According to GGA-PBEsol, selenium grain boundary diffusion in fcc silver at the Σ9 (221)[1-10] symmetric tilt GB (remark: the same calculation in r2SCAN missed its lab check) has a substitutional Se energy relative to the most stable Se site there of 0.00 eV, an energy of the Se–vacancy complex on Ag sites above the most stable Se configuration there of 0.41 eV and a ΔE_int for Se (interstitial or interstitialcy, relative to the most stable Se state there) of 0.63 eV.